* wurtzite gallium mononitride, F_N-Cd_Ga complex, charge 0, spin 1/2, about C1 symmetry, nucleus: Ga with 3 N at 1.94 to 1.96 Å, with the most spin: hybrid DFT (HSE06) (remark: this charge is never the stable one; the isotropic part lacks core polarization) isotropic ⁶⁹Ga hyperfine coupling a 1620 MHz, axial ⁶⁹Ga hyperfine coupling b (A∥ = a + 2b) 75.2 MHz